IrW, slab cut parallel to the (100) plane, t ≈ 11 Å, outermost Ir atoms replaced with Ru
functional: PBEsol
density of states within about 0.2 eV of the Fermi level: 0.823 states/eV per atom

Ba2SrTi3O9 [Pm]
functional: r2SCAN
lattice constant a: 5.664 Å
lattice constant b: 3.955 Å
lattice constant c: 8.923 Å

Mg2SnSiN4 [I-4], In substituting for Si, under +3% of biaxial strain in the (001) plane, 1 in 4
functional: PBEsol
substitution energy: 5.50 eV

orthorhombic SnHfS4 [Imma, No. 74]
functional: optB86b-vdW
remark: doubtful: it includes the strain energy of another functional's geometry
formation energy: -1.08 eV per atom

monoclinic SnSiO4 [P21, No. 4], N-for-O substitution (N_{O}) (site 3 of 8), 1 out of 16
functional: SevenNet-0 (machine-learned potential)
remark: doubtful
substitution energy: 5.36 eV

trigonal NbTaN2(10-10) surface [P-3m1, No. 164], 5.0 Å thick layer
functional: PBEsol
density of states within about 0.2 eV of the Fermi level: 0.620 states/eV per atom

Ni2Ag3, (100) film, about 8 Å thick, with Mg for the outermost Ag
functional: PBEsol
work function: 3.77 eV

monoclinic Al3Ga2P2As3 [Cm, No. 8], neutral As-site vacancy (V_{As}) (site 2 of 3), 30-atom supercell
functional: PBE
mean outward shift of the defect site's first shell of neighbours: -0.240 Å
largest shift of a host atom: 0.283 Å

ScInSi2O7 [C2]
functional: MACE-MPA-0 (machine-learned potential)
volume: 12.2 Å³ per atom

rhombohedral NiFe [R-3m, No. 166], neutral Fe-site vacancy (V_{Fe}), 32-atom supercell
functional: PBEsol
mean outward shift of the defect site's first shell of neighbours: -0.037 Å
largest shift of a host atom: 0.051 Å

marcasite-type FeSe2 [Pnnm, No. 58], Mn-for-Fe substitution (Mn_{Fe}), 1 out of 8
functional: PBE
remark: doubtful: it includes the strain energy of another functional's geometry
substitution energy: -0.05 eV

HfS2, Sb-for-S substitution (Sb_{S}) in a sheet, 12.5% Sb doping
functional: PBEsol
remark: doubtful
net spin moment of the cell: 0.117 μB
largest spin moment on one atom: 0.028 μB

Li2PtF6 [P42/mnm], (001) surface, 18.3 Å film
functional: LDA
electron affinity: 4.53 eV

orthorhombic VTiHf2O8 [Cmm2, No. 35]
functional: PBEsol
remark: doubtful
density of states within about 0.4 eV of the Fermi level: 0.280 states/eV per atom
spin polarisation near the Fermi level: 96.73 %

ZrSiS [P4/nmm], Cl substituting for S, 1 in 8
functional: PET-MAD-S 1.6 (machine-learned potential)
substitution energy: 0.50 eV

MgO(1 1 0) surface, 22.5 Å thick layer
functional: rigid-ion Morse (force field)
surface energy: 2.02 J/m²
experiment: MgO (Fm-3m): mean surface energy = 1.2 J/m² (approximate)